DFT results

At the rev-vdW-DF2 level, CCC adsorbate on the silicon-terminated (111) face of TiSi<sub>2</sub> in the C54 structure (remark: the surface itself rearranges) shows a minimum adsorbate–surface C–Si distance of 1.82 Å, a minimum adsorbate–surface C–Ti distance of 2.19 Å and a maximum C–C bond distance in the adsorbate of 1.45 Å.